According to HSE12s, AuPdSnZr (#216) has a bulk modulus of 144 GPa. According to MACE-MPA-0 (machine-learned potential), In4Pt3 (#166) (remark: doubtful: the cell is unstable against strain in DFT) has a bulk modulus of 104 GPa. At the GFN1-xTB (tight binding) level, Cl3Cu2HgI (#1) shows a bulk modulus of 19 GPa. At the PBEsol level, BaBiO6Sb (#149) shows a bulk modulus of 84 GPa. According to PBEsol, K2NaNbO4 (#82) has a bulk modulus of 32 GPa. At the HSE06 level, CaPt2Y (#123) shows a bulk modulus of 80 GPa. According to HSE06, HfAgZnIn (P4mm) has a bulk modulus of 95 GPa. According to SevenNet-l3i5+D3(BJ) (machine-learned potential), AsF4O4Sb3 (#1) (remark: doubtful: it relaxed to a cell whose proportions differ from the given one's by over 8%) has a bulk modulus of 14 GPa.